Simulation summary

* ordered Cs₀.₅Rb₀.₅ICl₆ [R3̄m, No. 166]: TASK median optical transition energy 5.449 eV
* SeO₂ [Pmc2₁, No. 26]: mTASK median optical transition energy 8.726 eV
* GaGeS₃ [P3̄1m, No. 162]: HSE06+D3 median optical transition energy 6.558 eV
* Sr₄SnO₆ [R3̄c, No. 167]: GGA-PBEsol median optical transition energy 8.299 eV
* CsK3H4S2Se2 [P1]: HSE median optical transition energy 8.845 eV
* NaTeAsO₅ [P1̄, No. 2]: GGA-PBEsol median optical transition energy 6.988 eV
* ZrW₂O₈ [C2/m, No. 12]: HSE median optical transition energy 8.376 eV
* Be2Si2SbAs3 [C2]: GGA-PBEsol median optical transition energy 3.962 eV
* ordered In₀.₂Al₀.₆Ga₀.₂Sb [Cm, No. 8]: evGW0@r2SCAN median optical transition energy 4.236 eV
* ordered RbAlSe₀.₅S₁.₅ [P1, No. 1]: HSE12s median optical transition energy 8.019 eV
* NaSbSeS [P2/m, No. 10]: CAM-B3LYP median optical transition energy 6.624 eV
* Zn2SbPI2 [Pm]: r2SCAN+D3(BJ) median optical transition energy 4.825 eV